Calculated properties

At the hybrid DFT (HSE06) level, Ba2Mg2CuAg (Imma) shows a density of states within about 0.4 eV of the Fermi energy of 0.654 states/eV per atom, a max. Γ phonon freq. (computed cell) of 213.1 cm-1 and a ΔH_mix relative to BaMgCu (P4/nmm) and BaMgAg (P4/nmm) of 4.902 meV per atom. At the rev-vdW-DF2 level, As4Se7 (P-1) shows a density of states within about 0.4 eV of the Fermi energy of 0.293 states/eV per atom. According to optB86b-vdW, Sc2InP (C2/m) has a density of states within about 0.4 eV of the Fermi energy of 0.549 states/eV per atom. According to hybrid DFT (HSE06), Al6AsPS4 (C2/m) (lattice fixed to that of Sc6AsPS4) has a density of states within about 0.4 eV of the Fermi energy of 0.256 states/eV per atom. According to DFT (r2SCAN), Zn4Hf4Bi3Sb (I4mm) has a density of states within about 0.4 eV of the Fermi energy of 0.393 states/eV per atom, a max. Γ phonon freq. (computed cell) of 178.5 cm-1 and a ΔH_mix relative to ZnHfBi (P4/nmm) and ZnHfSb (P4/nmm) of 4.580 meV per atom. At the HISS level, LaMnRuP2 (I-4m2) shows a density of states within about 0.4 eV of the Fermi energy of 0.325 states/eV per atom. According to DFT (PBEsol), Nb8AgPd3 (C2/m) has a density of states within about 0.4 eV of the Fermi energy of 0.709 states/eV per atom, a G_Hill of 72.48 GPa, an E_VRH of 193.4 GPa, a max. Γ phonon freq. (computed cell) of 247.1 cm-1, a ΔH_mix relative to Nb2Pd (Fmmm) and Nb2Ag (Fmmm) of -0.471 meV per atom and a Poisson's ratio (Hill) of 0.334. At the DFT (PBEsol) level, Ni3Ga (Pm-3m) shows a density of states within about 0.4 eV of the Fermi energy of 1.015 states/eV per atom, a spin polarisation near the Fermi level of -27.29 %, a max. Γ phonon freq. (computed cell) of 298.1 cm-1 and a highest spin moment of any atom of 0.276 Bohr magnetons. According to DFT (PBEsol), AlIn3N2PAs (Cm) has a density of states within about 0.4 eV of the Fermi energy of 0.122 states/eV per atom, a max. Γ phonon freq. (computed cell) of 665.3 cm-1 and a ΔH_mix relative to In4N2PAs (Cm) and Al4N2PAs (Cm) of -35.84 meV per atom. According to DFT (r2SCAN), K2BiF6 (P-3m1) (remark: doubtful: the average over energy may be far from the value at the Fermi level itself, and can even change the other way) has a density of states within about 0.4 eV of the Fermi energy of 0.278 states/eV per atom. According to SOGGA11, Ti2MoZr6N3 (C2/m) has a density of states within about 0.4 eV of the Fermi energy of 0.746 states/eV per atom. At the TM level, InBiS2 (C2/m) (at 8 GPa) shows a density of states within about 0.4 eV of the Fermi energy of 0.157 states/eV per atom. At the HSE03 level, TiAgGa (Amm2) shows a density of states within about 0.4 eV of the Fermi energy of 0.525 states/eV per atom. At the r2SCAN+D3(BJ) level, MgSc2Ti (Cmmm) shows a density of states within about 0.4 eV of the Fermi energy of 1.000 states/eV per atom. According to DFT (PBEsol), IrPtAg2Cu6 (Pm) has a density of states within about 0.4 eV of the Fermi energy of 0.432 states/eV per atom, a G_Hill of 68.11 GPa, an E_VRH of 181.7 GPa, a max. Γ phonon freq. (computed cell) of 256.6 cm-1, a Poisson's ratio (Hill) of 0.334 and a longitudinal wave speed c_L in a polycrystal of 4.702 km/s. At the WC level, YCd (R-3m) shows a density of states within about 0.4 eV of the Fermi energy of 0.952 states/eV per atom. According to DFT (r2SCAN), ordered CaZn0.25Cd0.75Si (Imm2) has a density of states within about 0.4 eV of the Fermi energy of 0.192 states/eV per atom and a max. Γ phonon freq. (computed cell) of 328.6 cm-1. At the mBEEF level, ordered Sr0.5Ca0.5NiAgSi2 (C222) shows a density of states within about 0.4 eV of the Fermi energy of 0.505 states/eV per atom. At the DFT (r2SCAN) level, ordered Y3MgAl0.5In1.5 (I4mm) shows a density of states within about 0.4 eV of the Fermi energy of 0.597 states/eV per atom. At the DFT (PBEsol) level, ordered In0.5Al2.5N2P (P3m1) (lattice fixed to that of GaAl5N4P2) shows a density of states within about 0.4 eV of the Fermi energy of 0.177 states/eV per atom. At the N12 level, SrAgIn (Imm2) shows a density of states within about 0.4 eV of the Fermi energy of 0.553 states/eV per atom. According to HSEsol, CoPtNi2GeSi (P4mm) has a density of states within about 0.4 eV of the Fermi energy of 0.403 states/eV per atom. According to WC, TaAg (C2/m) has a density of states within about 0.4 eV of the Fermi energy of 0.890 states/eV per atom. At the LDA (VWN) level, Nb9Fe2Ru (C2/m) ((001)-plane biaxial strain: -1%) shows a density of states within about 0.4 eV of the Fermi energy of 0.832 states/eV per atom.